r2SCAN meta-GGA run on FeRu5Al4 (P4/mmm) finished: n(Fe 3d) per atom summed over filled states = 6.4, centroid of the occupied Fe 3d PDOS (E_F = 0) = -3.53 eV, n(Ru 4d) per atom summed over filled states = 7.6, centroid of the occupied Ru 4d PDOS (E_F = 0) = -2.30 eV, n(Al 3p) per atom summed over filled states = 2.0, centroid of the occupied Al 3p PDOS (E_F = 0) = -3.72 eV
HSE06 hybrid DFT run on H6 Li4 Tc1 (C2/c, No. 15) finished: calculated minimum direct band gap = 1.61 eV
r2SCAN meta-GGA run on Ni1 Sn8 Sr4 (Pmm2, No. 25) finished: Ni-site V_zz = -3.03 ×10²¹ V/m², nickel electric field gradient (EFG) asymmetry parameter = 0.18, Ni quadrupolar coupling magnitude = 11.9 MHz, highest ν_NQR(Ni) = 5.98 MHz
HSE06 hybrid DFT run on Rh4AuIn3 (P4/mmm) finished: calculated bandgap energy = 0.0 eV
r2SCAN+rVV10 run on RbBeCrTe3 (Cmcm) finished: magnetic polarization J = 0.20 T, spin polarization P at the Fermi energy = 77 %
r2SCAN+rVV10 run on Au1 Cu2 I6 K2 (C2/m, No. 12) finished: N(E_F) with SOC = 0.22 per eV per atom
r2SCAN meta-GGA run on Ca2 Ir3 O8 (C2/m, No. 12) finished: electron DOS effective mass = 5.4 mₑ, conduction-band effective DOS at 300 K = 3.1e+20 per cm³, E(next same-spin CB) − E(lowest CB) = 0.07 eV, effective mass of holes = 4.5 mₑ, hole density-of-states effective mass = 7.8 mₑ, effective density of states for holes at T = 300 K = 5.5e+20 per cm³
r2SCAN+rVV10 run on F2 O1 Si1 (Pbcm, No. 57) (remark: elastically unstable) finished: ρ = 2.63 g/cc